Calculated properties

Crystal & Space group & Method & Remark & Mixing enthalpy with respect to Pm W$_3$MoTe$_8$ and Pm Re$_3$MoTe$_8$ [meV atom⁻¹] \\
\hline
Re2WMoTe8 & Pm & PET-OMat-S (machine-learned potential) & doubtful: it includes the strain energy of another functional's geometry & -10.48 \\
ReW$_2$MoTe$_8$ & Pm, monoclinic & r2SCAN+rVV10 & doubtful: it includes the strain energy of another functional's geometry & -1.798 \\